Computed values

According to the study of adsorption in HSE06+D4 (starting from r²SCAN's structures), the (001) facet of MgPd5Te (magnesium palladium telluride) (P4/mmm) has an E_ads(C) from HSE06+D4 of 1.59 eV, an E_ads of CH3 (HSE06+D4) of 1.05 eV and an E_ads(C) − E_ads(CH3) (HSE06+D4) of 0.54 eV.
According to r2SCAN, the (100) facet of Sr2Ru3O8 (strontium ruthenium oxide) (C2/m) has a γ_surf of 0.90 J/m².
At the r²SCAN+rVV10 level, the neutral point defect V_Te in La3SbTe2 (Immm) shows a net moment change per monovacancy (ΔM_vac) of 0.00 μB.
At the r2SCAN level, Ta3GaSi (tantalum gallium silicide) (Cmmm) shows an E_form of -0.52 eV per atom.
At the r2SCAN level, the pyrochlore Sc2Mn2O7 (111) surface (remark: may be polar) shows a γ_surf of 1.60 J/m².
According to rev-vdW-DF2, Bi4P2Te3 (P-3m1) has a calculated E_gap of 0.10 eV.
According to r2SCAN, SmMnB4 (samarium manganese boride) (Pbam) has a shear modulus of elasticity of 181 GPa and a modulus of elasticity in tension of 405 GPa.
According to r²SCAN+U, FeCoLa2Sr2O8 (Pm) has a mean atomic volume of 13.4 A^3/atom.
According to r2SCAN, the (111) facet of NbCuAl2 intermetallic (P4/mmm) has a γ_surf of 2.08 J/m².
According to r2SCAN, the ordered Nb3In0.5Al0.5 (221) surface (Pm-3) has a γ_surf of 2.07 J/m².
At the r2SCAN level, GdB2 (P6/mmm) shows a bulk elastic modulus of 150 GPa.
At the HSE06 level, Ba2MoO5 (barium molybdenum oxide) (P1) shows a mean atomic volume of 19.6 A^3/atom.
At the r2SCAN level, K6CdTe4 (potassium cadmium telluride) (P63mc) shows a net magnetic moment μ of 0.00 Bohr magnetons per atom.
According to r2SCAN, the (100) facet of LiLuCl4 (lithium lutetium chloride) (P2/c) has a γ_surf of 0.10 J/m².
According to HSE06+D3, Sb2Te2S (R-3m) has a mean atomic volume of 27.6 A^3/atom.
At the evGW0 from r²SCAN level, strontium chromate (SrCrO4) (P21/c) shows a minimum vertical QP gap in eigenvalue-only self-consistent GW with fixed W (evGW0) of 5.86 eV.
At the r2SCAN level, Co4Ta2O9 (P-3c1) shows a net magnetic moment μ of 0.00 Bohr magnetons per atom.
According to r²SCAN+U, Li2CoW2O8 (lithium cobalt tungsten oxide) (P-1) has a bulk elastic modulus of 121 GPa.
At the r2SCAN level, the (150) facet of HfTiZnN (hafnium titanium zinc nitride) (Cmcm) shows a γ_surf of 1.80 J/m².
At the r²SCAN+rVV10 level, MgCl2·2H2O (C2/m) shows an E_form of -1.51 eV per atom. Experimentally, it has a formation enthalpy of -305.86 kcal/mol for MgCl2(H2O)2, or -1.4737 eV/atom (298 K).
According to the study of a defect in HSE06 (with r²SCAN's lattice and size correction), the point defect N_i in β-cadmium diphosphide (P43212) has a donor level below the CBM (HSE06) of 1.41 eV, a defect acceptor ionization energy EA − EV calculated with HSE06 of 1.07 eV and a HSE06 depth of the defect's deepest level from the nearer band edge of 1.07 eV.
At the r2SCAN level, barium stannate (BaSnO3) (R-3) shows a r2SCAN-calculated ε_inf of 3.75. In experiments on BaSnO3 (Pm-3m), the electronic permittivity is 3.39 (single crystal, 298 K, melt-grown, ellipsometry).
At the G0W0@r²SCAN level, normal spinel magnesium aluminate shows a calculated G0W0+SOC direct band gap of 8.80 eV and a calculated G0W0+SOC direct–fundamental gap difference of 0.00 eV.
According to r2SCAN, the (11-20) facet of Zr6FeTe2 (zirconium iron telluride) (P-62m) has a γ_surf of 1.31 J/m².
At the r2SCAN level, barium germanate (BaGeO3) (P212121) shows a hydrogenic donor binding energy of 79.8 meV, an orbit radius of a donor electron in the hydrogenic model of 8.7 Å and a static dielectric constant for point-charge screening of 11.1.
According to r2SCAN, the (110) surface of Tl5Pb (Cmmm) has a WF of 3.62 eV.
According to r2SCAN, TcCuAl2 intermetallic (P4/mmm) has a shear modulus of elasticity of 107 GPa and a modulus of elasticity in tension of 266 GPa.
At the r²SCAN+rVV10 level, D022-ScAl3 (I4/mmm) shows a net magnetic moment μ of 0.00 Bohr magnetons per atom.
At the r2SCAN level, Zr2TiO6 (zirconium titanium oxide) (P21/c) shows an E_form of -3.56 eV per atom.
At the lattice dynamics at Γ (perturbation theory in HSE06, with r²SCAN's k-mesh correction) level, orthorhombic sodium tantalate (Pnma) shows a min ω_opt(Γ) of 55 cm^-1 and a highest zone-centre vibrational wavenumber excluding the longitudinal-optical (LO) shift of 966 cm^-1.
At the HSE06 level, ZnGaON (Pmc21) shows a calculated direct band gap of 2.67 eV and a calculated E_gap with SO coupling of 2.66 eV.
At the rev-vdW-DF2 level, InTe2Se (P21/m) shows an E_form of -0.21 eV per atom.